First-principles data

CsRbCl2 in Fm-3m
functional: r²SCAN with spin-orbit coupling
r²SCAN valence-band split-off gap Δ_so: 0.174 eV
r2SCAN spin splitting at the valence band maximum: 0.000 meV
valence-band-edge Rashba constant calculated with r²SCAN: 0.00 eV Å
r2SCAN spin splitting at the conduction band minimum: 0.000 meV
Rashba parameter at the conduction band minimum (r2SCAN): 0.00 eV Å

cubic Sr3BiBr3 in Pm-3m, No. 221
functional: r²SCAN with spin-orbit coupling
r²SCAN valence-band split-off gap Δ_so: 1.645 eV
r2SCAN spin splitting at the valence band maximum: 0.000 meV
valence-band-edge Rashba constant calculated with r²SCAN: 0.00 eV Å
r2SCAN spin splitting at the conduction band minimum: 0.000 meV
Rashba parameter at the conduction band minimum (r2SCAN): 0.00 eV Å

Li2Sr2SbP in P-6m2
functional: r²SCAN with spin-orbit coupling
r²SCAN valence-band split-off gap Δ_so: 0.416 eV
r2SCAN spin splitting at the valence band maximum: 0.000 meV
valence-band-edge Rashba constant calculated with r²SCAN: 0.00 eV Å
r2SCAN spin splitting at the conduction band minimum: 0.000 meV
Rashba parameter at the conduction band minimum (r2SCAN): 0.01 eV Å